Computed values

r2SCAN+rVV10 gives Pca2₁ ZrO$_{2}$ ((001) growth plane, 0% biaxial strain) a mean Born effective charge of Zr of 5.38 e and a mean Born effective charge of O of -2.69 e.